{"compound": "AlGa3P4", "space_group": "P-43m", "system": "Si substituting for Ga, 1 in 12", "method": "DFT (LDA)", "ΔE_sub [eV]": 1.28}
{"compound": "B11 CuTi", "method": "DFT (r2SCAN)", "DOS within ~0.2 eV of EF [states/eV per atom]": 0.580, "avg. Fermi velocity vF [10⁵ m/s]": 3.929}
{"compound": "Ru2TaTi(110) slab", "space_group": "P4/mmm", "system": "thickness t = 8.7 Å", "method": "DFT (PBE)", "remark": "doubtful: it includes the strain energy of another functional's geometry", "surface energy σ [J/m2]": 2.20}
{"compound": "HgCd2Mg2Se5", "space_group": "C2", "method": "DFT (r2SCAN)", "formation energy [eV atom⁻¹]": -0.94}